## gas-phase reaction WF6 + Si(CH3)(OSiH3)3 → W(CH3)F5 + SiF(OSiH3)3, second reactant: a molecular model of a methyl; surface modeled: a low-k organosilicate
transition-state theory with Eckart tunneling on PBE0-D3(BJ)//ωB97X-D3(BJ) results
remark: not checked against measurements
log10 rate constant (cm3 molecule-1 s-1, 100 °C, high-P limit): -47.3
log10 rate constant (cm3 molecule-1 s-1, 200 °C, high-P limit): -40.8
log10 rate constant (cm3 molecule-1 s-1, 300 °C, high-P limit): -36.5
log10 rate constant (cm3 molecule-1 s-1, 400 °C, high-P limit): -33.4

## protonolysis reaction ZrF$_4$(g) + HCOOH(g) → Zr(HCOO)F$_3$(g) + HF(g)
transition-state theory with Eckart tunneling on ωB97M-V//ωB97X-D3(BJ) results
remark: this method missed its lab check on rates; overstated, as the saddle lies below the reactants
log10 rate constant (cm3 molecule-1 s-1, 100 °C, high-P limit): -12.8
log10 rate constant (cm3 molecule-1 s-1, 200 °C, high-P limit): -13.0
log10 rate constant (cm3 molecule-1 s-1, 300 °C, high-P limit): -13.1
log10 rate constant (cm3 molecule-1 s-1, 400 °C, high-P limit): -13.2